Computed values

When one impact of a neutral 5 eV H atom on dimerized Si(100) (2×1) with a single Cl chemisorbed on every dimer atom (incident along the normal, on a line that passes 1.91 Å from Si 1.2 Å below the top and 0.14 Å from Si 2.5 Å below the top, slab at 0 K, depths below the host's highest atom, negative above it) is calculated with r²SCAN molecular dynamics (remark: one trajectory, not a mean), the gain in potential energy (at 12.4 fs) is -0.42 eV, the gain in potential energy (at 14.3 fs) is -0.22 eV, the gain in potential energy (at 16.7 fs) is 4.77 eV, the gain in potential energy (at 20.1 fs) is -0.49 eV, the gain in potential energy (at 26.5 fs) is 0.29 eV and the gain in potential energy (at 33.4 fs) is 0.79 eV.

When one impact of a neutral 25 eV Ne atom on pristine (-111) facet of m-HfO2 (incident along the normal, aimed at a point 0.1 Å from the highest Hf atom, on a line that passes 1.69 Å from O at the top and 0.10 Å from Hf 0.9 Å below the top, slab at 0 K) is calculated with r²SCAN molecular dynamics (remark: one trajectory, not a mean), the greatest depth of the Ne (below the host's highest atom, negative above it) is -0.38 Å, the closest approach of the projectile to any Hf atom is 1.31 Å, the closest approach of the projectile to any O atom is 1.85 Å, the greatest recoil energy of any of the slab's O atoms is 0.81 eV and the greatest recoil energy of any of the slab's Hf atoms is 7.65 eV.

We ran rev-vdW-DF2 on the band of the bend of NH bonded to two Si (one mode per cell) at the reacting site after the step N-H* + SiMe3Cl → N-SiMe3* + HCl on β-Si3N4(0001) with NH2 and NH coverages of 6.0 and 6.0 nm⁻² (cell area 1.5 nm²) (remark: such values missed their lab check in r2SCAN+rVV10; the product may have lower forms) and found that its harmonic wavenumber is 1245 cm-1.

We ran transition-state theory on r²SCAN-D4//PBE0-D3(BJ) on the gas-phase reaction Sn(nPr)4 → SnH(nPr)3 + propene (remark: not checked against measurements) and found that its log10 of the high-pressure rate constant in s⁻¹ (200 °C) is -17.2, its log10 of the high-pressure rate constant in s⁻¹ (300 °C) is -11.7 and its log10 of the high-pressure rate constant in s⁻¹ (400 °C) is -7.8.

We ran DFT (r2SCAN) on a Zn atom (bonded to 4 O; 3.66 Å from the defect) at an O vacancy holding one H (charge -1; as H on metal; the missing O was bonded to 2 Ga and 1 Zn; nearest metals Ga at 1.8 Å, Zn at 1.9 Å, Ga at 2.7 Å, Ga at 3.1 Å and Ga at 3.4 Å) in amorphous multicomponent oxide with In, Ga and Zn cations in a mole ratio of 1:1:4 (remark: not checked against measurements; a learned potential made the glass; it may ionize in a larger cell; metals trap two of the electrons, and in HSE06 such forms are almost never as stable as charge +1; without the cell's charged background, about 0.2 eV higher per unit of positive charge; with the core hole its sign may differ) and found that its initial-state Zn 1s binding-energy shift (relative to its element's mean in the defect-free film) is -0.38 eV and its initial-state Zn 1s binding-energy shift (relative to the same atom without the defect) is -0.17 eV.

We ran DFT (r2SCAN) on H at the Σ9 (221)[1-10] symmetric tilt grain boundary in fcc Cu (substituting for Cu 0.7 Å from the boundary plane, one solute atom per 0.77 nm²) (remark: this method missed its lab check; the solute relaxes over 1 Å off that site) and found that its segregation energy from an interstitial site in bulk Cu (negative if bound) is 0.42 eV.

We ran ωB97X-D3(BJ) on the gas-phase ligand exchange MoO2(acac)2 + Si2H6 → MoH(O)2(acac) + CH3C(O)CHC(CH3)OSiH2SiH3 (acac: acetylacetonate) and found that its Mo-O distance (reacting bond in the first reactant) is 2.00 Å, its Mo-O Mayer bond order (reacting bond in the first reactant) is 0.95, its Hirshfeld charge on the Mo in the first reactant is 0.93 e, its Si-H distance (reacting bond in the second reactant) is 1.49 Å, its Si-H Mayer bond order (reacting bond in the second reactant) is 0.95 and its Hirshfeld charge on the Si at the reaction site in the second reactant is 0.2 e.

We ran r²SCAN with semicore states on an O atom (bonded to 2 In and 1 Zn at 1.85 to 2.13 Å) in amorphous multicomponent oxide with In, Ga and Zn cations in a mole ratio of 1:1:2 (defect-free, melt-quenched sample 2) (remark: such values missed their lab check; a learned potential made the glass) and found that its quadrupole coupling C_Q of ¹⁷O is 5.89 MHz.

We ran r²SCAN-D4//ωB97X-D3(BJ) on the gas-phase dissociative ionization e⁻ + PH2(vinyl) → PH(vinyl) + H⁺ + 2 e⁻ (remark: not checked against measurements) and found that its thermochemical threshold energy at 0 K is 16.63 eV.

We ran ωB97X-D3(BJ) on gaseous Sn(CH2Ph)Cl3⁻ (doublet, anion of: (benzyl)trichlorotin) and found that its Sn-C distance (center to ligand) is 2.171 Å, its shortest Sn-Cl distance (center to ligand) is 2.403 Å, its longest Sn-Cl distance (center to ligand) is 2.523 Å, its smallest C-Sn-Cl angle is 95 degrees, its largest C-Sn-Cl angle is 98 degrees and its smallest Cl-Sn-Cl angle is 100 degrees.

When Al(Me-amd)Cl2 on CoAl(110) terminated by both Al and Co (Me-amd: N,N'-dimethylacetamidinate) is calculated with RPBE//rev-vdW-DF2 (remark: the same calculation in rev-vdW-DF2 missed its lab check), the adsorption energy (negative if bound) is 0.03 eV and the formation energy (against Al(s), CH4(g), NH3(g), HCl(g) and H2(g)) is 2.03 eV.

We ran r²SCAN with spin–orbit coupling on BaNi12B6 [R-3m] (r2SCAN structure) and found that its mean Fermi velocity is 2.76 ×10⁵ m/s.

When the reaction Al(CH3CH(CH3)O)(C2H5)* → Al(CH3CH(CH3)O)* + C2H5* on Al-terminated γ-TiAl(110) is calculated with rev-vdW-DF2, the Al-C distance in the transition state (breaking bond) is 2.64 Å, the magnitude of the transition state's imaginary frequency (rigid slab) is 45 cm-1, the net Bader charge on the adsorbate in the transition state is -0.84 e and the zero-point correction to the forward barrier is -0.03 eV.

We ran hybrid DFT (HSE06) on Sb on Mo's site in 3R-MoS2 [R3m] and found that its distance from the Sb atom to its nearest neighbour, S (charge 0) is 2.48 Å, its displacement of the Sb atom from the lattice site (charge 0) is 0.03 Å, its distance from the Sb atom to its nearest neighbour, S (charge -1) is 2.50 Å and its displacement of the Sb atom from the lattice site (charge -1) is 0.01 Å.

When SiCl* → Cl* + Si* on Si-terminated tetragonal WSi2(112) is calculated with harmonic transition-state theory on rev-vdW-DF2 (remark: this method missed its lab check on barriers), the log10 of the forward rate constant in s⁻¹ (200 °C) is 9.2, the log10 of the forward rate constant in s⁻¹ (300 °C) is 9.8, the log10 of the forward rate constant in s⁻¹ (400 °C) is 10.2 and the log10 of the backward rate constant in s⁻¹ (300 °C, per site at unit coverages) is 4.3.

We ran rev-vdW-DF2//r²SCAN+rVV10 on PCl3 adsorbed on α-cristobalite SiO2(101) with 2.4 OSiMe3 and 2.4 OH per nm² (coverage 0.61 per nm², intact) (remark: not checked against measurements; distant slab atoms move, so it may depend on the cell's size; one of several forms of this termination) and found that its adsorption energy (negative if bound) is -0.36 eV.

We ran CCSD(T)//PBE0-D3(BJ) on the gas-phase reaction ZnMe(NiPr2) → ZnHMe + iPrN=CMe2 (remark: not checked against measurements) and found that its activation enthalpy at 298 K (one step) is 160.7 kJ/mol.

We ran r²SCAN+rVV10 on the reaction Si-N + H2 → Si-H + H-N of one molecule with one Si-N bond in hydrogenated amorphous silicon carbonitride (SiCN:H) with 39% H (modelled as Si36N22C28H54) (at one 1.78 Å bond picked as typical, with the attacked Si bonded to 3 N and 1 C, and the leaving N to 3 Si at angles of 120° and 125° to the bond, at the transition state) (remark: the glass is a bond-switching model; other bonds change too; the highest of 3 saddles; a higher saddle may lie on the way) and found that its Bader charge of the attacked Si is 3.01 e, its Bader charge of the leaving N is -2.12 e, its Bader charge of the molecule's attacking H is -0.54 e and its Bader charge of the transferred H is 0.35 e.

When an O atom (bonded to 1 In and 2 Ga; 3.08 Å from the defect) at interstitial H (charge -1; as H on metal; nearest metals Zn at 1.7 Å, In at 1.9 Å, Zn at 3.0 Å, Ga at 3.3 Å and Ga at 3.5 Å) in a-InGaZnO4 at a low density of 5.53 g/cm³ is calculated with DFT (r2SCAN) (remark: not checked against measurements; a learned potential made the glass; usually not the lowest form at this charge; without the cell's charged background, about 0.2 eV higher per unit of positive charge; with the core hole its sign may differ), the initial-state O 1s binding-energy shift (relative to its element's mean in the defect-free film) is -0.31 eV and the initial-state O 1s binding-energy shift (relative to the same atom without the defect) is -0.10 eV.

When B diffusion along the bcc W Σ5[001](310) STGB is calculated with RPBE (remark: the same calculation in r2SCAN missed its lab check), the activation energy including any defect formation (along [001]) is 2.67 eV, the activation energy including any defect formation (along [1-30]) is 2.67 eV, the activation energy in the easiest direction minus the bulk's is 1.10 eV and the activation energy in the easiest direction minus the bulk's, plus the segregation energy is -2.83 eV.

When Ru_5 cluster adsorbed on Mo(110) (most stable structure located, not reacted with the substrate) is calculated with RPBE (remark: the same calculation in r2SCAN+rVV10 missed its lab check), the binding energy per atom against isolated adatoms (positive if bound) is 0.05 eV, the energy to detach one atom as an isolated adatom is 0.06 eV, the energy per atom relative to the bulk metal is 0.16 eV, the binding energy per atom against free atoms (positive if bound) is 5.82 eV and the energy to split into adsorbed clusters of 3 and 2 atoms is 0.26 eV.

We ran r²SCAN+rVV10 on WCl5 adsorbed on 4H-SiC(0001) with monolayer H termination of the top Si atoms (coverage 1.02 × 10¹⁴ cm⁻², molecular state) and found that its net Bader charge on the adsorbate is -0.02 e, its vacuum level shift on adsorption is -0.15 eV and its magnitude of the adsorbate's Hirshfeld spin moment is 0.99 μB.

We ran ωB97M-V//ωB97X-D3(BJ) on the gas-phase dissociative ionization e⁻ + BFI2 → BFI + I⁺ + 2 e⁻ (remark: not checked against measurements) and found that its thermochemical threshold energy at 0 K is 13.70 eV.

When an isolated N⁰–Kr⁰ atom pair (lowest electronic state found, head-on collision, vs. center-of-mass energy) is calculated with scalar-relativistic LDA (remark: not checked against measurements), the distance of closest approach (at 1 eV) is 2.084 Å, the distance of closest approach (at 3 eV) is 1.569 Å, the distance of closest approach (at 10 eV) is 1.289 Å, the distance of closest approach (at 30 eV) is 1.070 Å, the distance of closest approach (at 100 eV) is 0.836 Å and the distance of closest approach (at 300 eV) is 0.613 Å.

We ran r²SCAN-D4//ωB97X-D3(BJ) on the gas-phase electron–GeFCl2 collision process yielding the GeCl2⁺ fragment ion, a neutral F atom and 2 free electrons (remark: not checked against measurements) and found that its thermochemical threshold energy at 0 K is 13.33 eV.

When the gas-phase dissociation SiMe3(iBu) → SiMe2(iBu) + CH3 is calculated with PBE0-D3(BJ)//ωB97X-D3(BJ) (remark: not checked against measurements), the bond dissociation energy at 0 K is 3.75 eV.

We ran LAK on r²SCAN+rVV10 geometries on 2H-MoSe2 (P63/mmc) with 12.5% of the Mo atoms replaced by V (2.0×10²¹ cm⁻³) (bulk layered compound, periodic impurities in the neutral charge state, lattice vectors from r2SCAN+rVV10 before doping, SOC off) (remark: the same calculation in HSE06 missed its lab check) and found that its theoretical change in the band gap on doping (between the host-like band edges) is -0.131 eV.

When the reaction O-H* + Ru(EtCp)2 → O-Ru(EtCp)* + EtCpH (Ru(EtCp)2 = bis(ethylcyclopentadienyl)ruthenium) at a full inhibitor layer of butylphosphonic acid (bound by BuPO3H2 + OH* → PC4H10O3* + H2O; 1.4 per nm²) on a-WO3 with 4.1 OH/nm² (W native oxide model) (in-plane cell area 1.46 nm², pressure of the gas 10 Pa) is calculated with transition-state theory on rev-vdW-DF2//r²SCAN+rVV10 (remark: not checked against measurements; an upper limit; from a constrained structure, not a true saddle; its electronic state is in doubt; one patch of a glass that a learned potential made; with estimated vibrations), the Arrhenius activation energy of the reaction from the adsorbed state (250 °C) is 1.35 eV and the log10 of the rate constant of the reaction from the adsorbed state in s⁻¹ (250 °C) is 0.2.

We ran B3LYP-D4/C-PCM on INT2 on the aqueous-phase pathway for Si–N bond breaking by NH3 in the Si(OH)3-NHSiH3 cluster model of silicon nitride (3 further explicit waters, etchant at 1 mol/L, associative path; at this point: adduct) and found that its Si-N distance (bond to the leaving group) is 2.032 Å.

When the uncharged aqueous species [WO(O2)(OH)2(H2O)2] (distorted pentagonal bipyramidal, singlet, ligand bound by 2 O; ligand, in any protonation state: peroxide) is calculated with ωB97M-V/SMD//B3LYP-D4 with no outer waters, the intrinsic atomic orbital charge on W is 2.09 e, the intrinsic atomic orbital charge on the O2 ligand is -0.89 e, the mean intrinsic atomic orbital charge per water ligand is 0.17 e, the intrinsic atomic orbital charge on the oxo ligand is -0.64 e, the mean intrinsic atomic orbital charge per hydroxide ligand is -0.46 e and the intrinsic atomic orbital charge on the most positive H is 0.445 e.

We ran RPBE at r²SCAN's lattice on a defect pair of a vacant O site and C replacing Al (Va_O–C_Al) in α-aluminum(III) oxide [R-3c, No. 167] (charge +3, C1 symmetry, local vibrational mode: the 2nd highest of 3) (remark: its lab check passed, but had no case like this) and found that its harmonic wavenumber is 1427 cm-1.

We ran rev-vdW-DF2//r²SCAN+rVV10 on the removal of one surface atom as SiCl4(g) on rearranged form of bare C54-TiSi2(001), after adsorbing 7.7 Cl per nm² (1.57 nm² surface cell) (remark: not checked against measurements; a rebuilt layer, which a real surface needn't reach; an upper bound) and found that its removal energy (at the easiest site found, with any ligands taken from the surface) is 2.70 eV.